{"compound": "ditantalum nitride", "space_group": "P-31m, no. 162", "system": "vacancy-mediated lanthanum diffusion, occupying the Ta lattice site, associated with a missing Ta atom", "method": "r²SCAN", "Q_Bader(La), lowest-energy state [e]": 1.05, "magnetic moment of the lanthanum atom in the minimum-energy configuration [μB]": 0, "relaxation volume in the lowest-energy state [Å^3]": 2.0, "d_min(La-N) in the lowest-energy configuration [Å]": 2.67, "d_min(La-Ta) in the lowest-energy configuration [Å]": 2.79}
{"compound": "MgO", "space_group": "Fm-3m", "system": "interstitial O, net spin 1 μB at charge +1 and 0 μB at charge 0", "method": "HISS + one-dimensional multiphonon theory with HSE06 coupling", "remark": "the carrier changes its orbital on the way; from an extrapolated curve; other routes probably dominate; such values missed their lab check badly, and real capture can be far faster", "direct multiphonon hole capture cross-section at room temperature, charge state 0 [cm²]": 1.4e-17}
{"compound": "low-density non-crystalline InGaZnO4 (mass density 5.24 g/cm³)", "system": "O atom (bonded to 1 In, 1 Ga and 1 Zn; 2.77 Å from the defect) at interstitial H (charge +1; as a hydroxyl; nearest metals Zn at 2.5 Å, Zn at 2.6 Å, Ga at 3.3 Å, Zn at 3.4 Å and In at 3.4 Å)", "method": "HSE06 on r2SCAN geometries", "remark": "such values missed their lab check; a learned potential made the glass; includes a lasting rearrangement of the glass", "¹⁷O quadrupolar coupling constant C_Q [MHz]": 5.74}
{"compound": "gaseous NiH(iPr-amd)", "system": "name: (N,N'-diisopropylacetamidinato)hydridonickel", "method": "ωB97X-D3(BJ)", "distance from the nickel centre to a ligand hydrogen atom [Å]": 1.547, "length of the shortest bond between central Ni and ligand N [Å]": 1.957, "max. central atom-ligand distance d(Ni-N) [Å]": 2.022, "smallest H–Ni–N bond angle [°]": 120, "θ_max(H–Ni–N) [°]": 151, "N–Ni–N valence angle [°]": 67}
{"compound": "Y at an W site in a-W2C", "system": "average over sites", "method": "PBEsol on r2SCAN geometries", "remark": "not checked against measurements; a learned potential made the glass; sites were chosen for an easy hop of the host's atom", "binding energy to a neighboring W vacancy (positive = attractive) [eV]": 0.69}
{"compound": "a Si dangling bond (backed by two Si and one O) with P in place of the Si near the interface of HfSiO4 on Si(001)", "system": "0.7 Å into the Si from interface 1, the upper (001) face of Si against HfSiO4", "method": "TASK", "remark": "one site in one model; a metastable level in HSE06; the same calculation in HSE06 missed its lab check", "Et − Ev (-1/-2), Si [eV]": 0.88}
{"compound": "4H-silicon carbide", "system": "Si_C–F_i complex, cubic-like C lattice site (k), N↑ − N↓ = 1 at charge +2 and 0 at charge +1 (moments in μB), local-minimum but not lowest-energy structure at charge +2", "method": "DD-r2SCAN", "remark": "one charge is never the lowest (negative U); such values missed their lab check", "vertical emission energy for radiative capture of an electron by the defect in charge state +2 [eV]": 2.86, "vertical photoionization energy for hole emission from charge state +2 [eV]": 0.64}
{"compound": "monoclinic zirconium dioxide", "system": "point defect Ba_Zr, N↑ − N↓ equivalent to 1 μB at q = -1 and 0 μB at q = -2", "method": "DD-r2SCAN", "remark": "one charge is never the lowest (negative U); such values missed their lab check", "reorganisation energy λ for q = -1, starting at the q = -2 equilibrium geometry [eV]": 1.30, "Huang-Rhys parameter for charge state -1, from the relaxed geometry of charge state -2": 43, "ħω_eff, charge state q = -1, along the -1/-2 configuration coordinate [meV]": 26, "reorganisation energy λ for q = -2, starting at the q = -1 equilibrium geometry [eV]": 1.67, "Huang-Rhys parameter for charge state -2, from the relaxed geometry of charge state -1": 56, "ħω_eff, charge state q = -2, along the -1/-2 configuration coordinate [meV]": 26}